First-principles data

With DFT-HSE06, we obtain for the (010) surface of SnSi2Ge3 (Imm2) (18.2 Å film, hydrogen-capped) an electron affinity of 3.38 eV. Calculations on a neutral V(N) center (site 2 of 8) in SnGe3Si2N8 (Pm) (28-atom supercell, referenced to the pure elements) with DFT-PBE yield a defect formation energy of 1.67 eV. With DFT-r2SCAN, we obtain for ordered In0.5Al1.5O3 (R3) a hole effective mass (harmonic mean over directions) of 2.126 mₑ. Calculations on a sheet of Ga4SeS3 (Cm) (3 layers) with rev-vdW-DF2 (remark: doubtful) yield an electron affinity of 4.38 eV. With HSE06@PBE, we obtain for a sheet of Nb3Br8 (R-3m) (2 layers) an ionization energy of 4.31 eV. With DFT-PBEsol, we obtain for a (110) film of MgAu (about 9 Å thick, with Zn for the outermost Mg) an average nearest-neighbour interatomic distance of 2.730 angstrom, a thickness excluding van der Waals radii of 6.746 angstrom and a substituent–host NN distance in the slab of 2.742 angstrom. Calculations on MgLaAuAl (F-43m) with PET-OMat-S (machine-learned potential) yield a V/N of 23.1 Å^3/atom. Calculations on an isolated sheet of Zr2VSe6 with DFT (LDA) yield an electronic density of states near the Fermi level (within about 0.4 eV) of 0.457 states/eV per atom, a spin polarization near the Fermi level of 68.89 % and a maximum spin magnetic moment on a single atom of 1.174 μ_B. With DFT (LDA), we obtain for Mo6CoIr (Pm-3) (remark: doubtful: it includes the strain energy of another functional's geometry) a ΔH_f of 0.02 eV per atom. With r2SCAN+D3(BJ)-ATM, we obtain for the (11-20) ilmenite-type MgSnO3 surface (film 8.0 angstroms in thickness) an electron affinity of 5.08 eV. With PW91, we obtain for a W(Nb) center in NbMoN2 (Pmm2) (1 in every 8 substituted) an electronic density of states near the Fermi level (within about 0.4 eV) of 0.414 states/eV per atom. With DFT-r2SCAN, we obtain for InGaAlAs3 (Pm) an electron effective mass m* of 0.07 mₑ. Calculations on SnGeSeS (Amm2) with DFT-PBEsol yield a crystallographic density D_x of 5.457 g/cm3, an average nearest-neighbour interatomic distance of 2.670 angstrom, a lattice parameter along the a axis of 5.701 angstrom, a cell length b of 5.682 angstrom, a c-axis length of 17.04 angstrom and a S–neighbour distance averaged over the 6 closest atoms of 2.817 angstrom. With MACE-MPA-0 (machine-learned potential), we obtain for Mg10CdPb (P-62m) a stiffness matrix element C44 of 14.90 GPa. With DFT-PBEsol, we obtain for a neutral V(Cl) center in hexagonal perovskite RbNiCl3 (supercell of 30 atoms) (remark: not the ground state) a M_tot per cell of 11 μ_B and a maximum spin magnetic moment on a single atom of 1.436 μ_B. With PET-OMAD-S+D3(BJ) (machine-learned potential), we obtain for ordered Cd0.75Zn0.25Se (Cm) a bulk modulus K of 58 GPa. Calculations on Be5Zr (P6/mmm) with DFT-PBE yield a computed bandgap energy of 0.00 eV. Calculations on the (001) α-cristobalite GeO2 surface (P4_12_12) (film 5.5 angstroms in thickness) with LAK yield an electron affinity of 5.90 eV. Calculations on the (11-20) ZnInAlS4 surface (R3m) (film 4.0 angstroms in thickness) with DFT-PBE yield a surface energy per unit area of 0.23 J/m². With DFT-PBEsol, we obtain for an Au(Mg) center (site 2 of 2) in Mg2GeSiO6 (R3) (1 in every 8 substituted) a ΔE_sub of 8.25 eV. With DFT (LDA), we obtain for a neutral Ge(Si) center (site 1 of 2) in ordered Ge0.5Si2.5N4 (I-4) (56-atom supercell, referenced to the pure elements) (remark: doubtful: it includes the strain energy of another functional's geometry) a defect formation energy of 2.75 eV. Calculations on orthorhombic PdSe2 with DFT-PBE yield an electronic density of states near the Fermi level (within about 0.4 eV) of 0.571 states/eV per atom. Calculations on Nb3C2I (P-3m1) with DFT (LDA) yield an electronic density of states near the Fermi level (within about 0.4 eV) of 0.465 states/eV per atom. With DFT-PBEsol, we obtain for the (010) TaNbAsP surface (Imm2) (film 6.8 angstroms in thickness) an electronic density of states near the Fermi level (within about 0.2 eV) of 0.570 states/eV per atom. Calculations on a thin (111)-oriented layer of MnPt3 (~9 Å thick, outermost Mn replaced by Mo) with DFT-PBE yield an electronic density of states near the Fermi level (within about 0.2 eV) of 0.786 states/eV per atom, a spin polarization near the Fermi level of 11.83 % and a maximum spin magnetic moment on a single atom of 3.862 μ_B. Calculations on a neutral N(i) center in B1 HfN (supercell of 32 atoms) with DFT (LDA) yield an electronic density of states near the Fermi level (within about 0.4 eV) of 0.283 states/eV per atom. Calculations on luzonite AlGa3As4 (P-43m) with GFN1-xTB (tight binding) yield a polycrystalline shear modulus in the Voigt-Reuss-Hill approximation of 24.86 GPa, a polycrystalline Young's modulus (Hill) of 63.70 GPa, an alloy formation enthalpy from the F-43m parent compounds AlAs and GaAs of -22.52 meV/atom, a ν_H of 0.281, an empirically estimated Vickers hardness of 3.754 GPa and a polycrystalline longitudinal sound velocity of 4.143 km/s. With DFT-PBEsol, we obtain for the (001) orthorhombic PtGe surface (film 9.1 angstroms in thickness) an electronic density of states near the Fermi level (within about 0.2 eV) of 0.438 states/eV per atom. Experiment gives Y2Si3N4O3 (P-421m) a = 7.597, c = 4.908 Å (melilite (akermanite type)). Calculations on Y2Si3N4O3 (P-421m) with DFT-PBE yield a lattice parameter along the a axis of 7.639 angstrom, a c-axis length of 4.940 angstrom, a crystallographic density D_x of 4.218 g/cm3, an average nearest-neighbour interatomic distance of 1.805 angstrom and a minimum interatomic distance of 1.657 angstrom. With DFT-PBE, we obtain for a neutral V(Se) center (site 1 of 3) in a sheet of As2Se3 (30-atom supercell, As-rich conditions) a defect formation energy of 0.76 eV. Calculations on the (110) B1 PbS surface (film 8.5 angstroms in thickness) with PW91 (remark: doubtful: it includes the strain energy of another functional's geometry) yield a surface energy per unit area of 0.27 J/m². With PBE+D3(BJ), we obtain for an isolated sheet of NbWS2Se2 (Cm) (layer number N = 1) (remark: doubtful) a work function of 5.35 eV.